Mg2Cd2Zn2Se5S in C2 was studied in r²SCAN, where its minimum optical phonon frequency ω_min at the Γ point (imaginary modes negative) equals 47.26 1/cm, its mean electronic dielectric constant ε_∞ equals 5.485 and its direction-averaged n(0) equals 2.342. Within PET-MAD-S 1.6 (machine-learned potential), PbZn4Se3Te2 in R3m (on the lattice of CdZn4Se3Te2) is found to have a minimum optical phonon frequency ω_min at the Γ point (imaginary modes negative) of -31.39 1/cm. RbCO3 in R-3c, rhombohedral was studied in HISS, where its minimum optical phonon frequency ω_min at the Γ point (imaginary modes negative) equals 40.37 1/cm. Ba2CuZnGe2 in P-6m2, hexagonal was studied in GGA-PBEsol, where its minimum optical phonon frequency ω_min at the Γ point (imaginary modes negative) equals 61.97 1/cm, its phonon-limited basal-plane resistivity at 300 K equals 29.37 μΩ cm and its e-ph coupling constant equals 0.313. Within PET-MAD-S 1.6 (machine-learned potential), CaZnAl in F-43m, cubic is found to have a minimum optical phonon frequency ω_min at the Γ point (imaginary modes negative) of 108.8 1/cm. TaPt2SSe5 in P3m1, trigonal was studied in HSE06+D3(BJ), where its minimum optical phonon frequency ω_min at the Γ point (imaginary modes negative) equals 30.44 1/cm. ilmenite NiTiO3 in R-3 was studied in r²SCAN (remark: not the ground state), where its minimum optical phonon frequency ω_min at the Γ point (imaginary modes negative) equals 194.9 1/cm. Ba2Ag5LaSe5S in Cm, monoclinic (+1% (010) biaxial strain, out-of-plane dimension fixed) was studied in r²SCAN, where its minimum optical phonon frequency ω_min at the Γ point (imaginary modes negative) equals 31.69 1/cm, its mean electronic dielectric constant ε_∞ equals 6.880 and its direction-averaged n(0) equals 2.623. LiTaO3 in C2/m was studied in GGA-PBEsol, where its minimum optical phonon frequency ω_min at the Γ point (imaginary modes negative) equals -25.47 1/cm, its mean electronic dielectric constant ε_∞ equals 4.133 and its direction-averaged n(0) equals 2.033. As measured, LiTaO3 (R3c) has an electronic permittivity of 4.73 (single crystal, at 500 nm, in the basal plane, square of index near 500 nm, not long-wavelength limit) and a refractive index of 2.18 (at 633 nm, zero field). Within GGA-PBEsol, BaAl2H2 in P-3m1, trigonal is found to have a minimum optical phonon frequency ω_min at the Γ point (imaginary modes negative) of 140.2 1/cm. Sr2Ga2Al2TeS7 in Cm, monoclinic (-2.4% uniaxial deformation along [100]) was studied in r²SCAN, where its minimum optical phonon frequency ω_min at the Γ point (imaginary modes negative) equals 49.84 1/cm, its mean electronic dielectric constant ε_∞ equals 4.814 and its direction-averaged n(0) equals 2.194. Within GGA-PBEsol, Ru2Ga2Ge in P-3m1, trigonal is found to have a minimum optical phonon frequency ω_min at the Γ point (imaginary modes negative) of 116.5 1/cm, a phonon-limited basal-plane resistivity at 300 K of 24.09 μΩ cm, a phonon-limited electrical resistivity ρ_c at 300 K of 31.01 μΩ cm, an e-ph coupling constant of 0.563 and an electron MFP at 300 K of 4.533 nm. Within r²SCAN, KHF in C2/m, monoclinic is found to have a minimum optical phonon frequency ω_min at the Γ point (imaginary modes negative) of 68.65 1/cm, a mean electronic dielectric constant ε_∞ of 1.784 and a direction-averaged n(0) of 1.336. Rh2CdSn3 in Fmmm, orthorhombic was studied in GGA-PBEsol, where its minimum optical phonon frequency ω_min at the Γ point (imaginary modes negative) equals -66.17 1/cm. KTlGeCl6 in F-43m was studied in r²SCAN, where its minimum optical phonon frequency ω_min at the Γ point (imaginary modes negative) equals 25.78 1/cm. Within GGA-PBEsol, Mg3Pt2AuGa3 in P-62m, hexagonal is found to have a minimum optical phonon frequency ω_min at the Γ point (imaginary modes negative) of 64.77 1/cm. Within HSE, Sr2BaIn in P4mm, tetragonal is found to have a minimum optical phonon frequency ω_min at the Γ point (imaginary modes negative) of 50.39 1/cm. AgCuAl2Se4 in I-4, tetragonal (under an applied pressure of 4 GPa) was studied in r²SCAN, where its minimum optical phonon frequency ω_min at the Γ point (imaginary modes negative) equals 34.75 1/cm. Within HSE06+D3, CsH2I in Pmmn, orthorhombic is found to have a minimum optical phonon frequency ω_min at the Γ point (imaginary modes negative) of -173.1 1/cm. Within r²SCAN, La2Pd2O5 in P4_2/m, tetragonal is found to have a minimum optical phonon frequency ω_min at the Γ point (imaginary modes negative) of 98.01 1/cm, a mean electronic dielectric constant ε_∞ of 6.573 and a direction-averaged n(0) of 2.564. Within PET-OMAD-S (machine-learned potential), MgTi2Ir in Fm-3m, cubic is found to have a minimum optical phonon frequency ω_min at the Γ point (imaginary modes negative) of 124.3 1/cm. Ca3GaO in Pm-3m, cubic ((001) biaxial strain, ε = -0.8%) was studied in r²SCAN (remark: doubtful), where its minimum optical phonon frequency ω_min at the Γ point (imaginary modes negative) equals 109.2 1/cm. FeB in Cmcm (+1.2% biaxial strain in the (001) plane) was studied in MACE-MPA-0 (machine-learned potential), where its minimum optical phonon frequency ω_min at the Γ point (imaginary modes negative) equals 210.3 1/cm. Within SevenNet-0 (machine-learned potential), In3AlSe6 in R3, rhombohedral ((0001) biaxial strain, ε = -0.75%) is found to have a minimum optical phonon frequency ω_min at the Γ point (imaginary modes negative) of 23.97 1/cm. Na3AuC4N4 in R3c was studied in PET-OMat-S (machine-learned potential), where its minimum optical phonon frequency ω_min at the Γ point (imaginary modes negative) equals -27.05 1/cm. full-Heusler MnRh2Ti was studied in SevenNet-0 (machine-learned potential), where its minimum optical phonon frequency ω_min at the Γ point (imaginary modes negative) equals 74.48 1/cm. NaSrAlH6 in F-43m (+4.5% shear strain between [001] and [110]) was studied in r²SCAN, where its minimum optical phonon frequency ω_min at the Γ point (imaginary modes negative) equals -153.0 1/cm, its mean electronic dielectric constant ε_∞ equals 3.569 and its direction-averaged n(0) equals 1.889. CaCdGe in P4/nmm, tetragonal (using the CaMgGe cell parameters) was studied in r²SCAN, where its minimum optical phonon frequency ω_min at the Γ point (imaginary modes negative) equals 81.72 1/cm. Within r²SCAN, YScCO in P6_3mc, hexagonal (using the YAlCO cell parameters) is found to have a minimum optical phonon frequency ω_min at the Γ point (imaginary modes negative) of 78.58 1/cm, a mean electronic dielectric constant ε_∞ of 7.732 and a direction-averaged n(0) of 2.781. Sc2TiAuC in P4/mmm, tetragonal (under an applied pressure of 4 GPa) was studied in HSE, where its minimum optical phonon frequency ω_min at the Γ point (imaginary modes negative) equals 100.7 1/cm. Within GGA-PBEsol, Mg2HgZnSe4 in P3m1, trigonal is found to have a minimum optical phonon frequency ω_min at the Γ point (imaginary modes negative) of 23.33 1/cm. Within GGA-PBEsol, Mg2Cd4SeTe5 in P3m1, trigonal is found to have a minimum optical phonon frequency ω_min at the Γ point (imaginary modes negative) of 19.34 1/cm, a mean κ_lat (T = 300 K) of 3.565 W/m-K, a κ_ph(300 K) perpendicular to the c axis of 3.948 W/m-K and a κ_l,avg (300 K, no isotope scattering) of 3.622 W/m-K.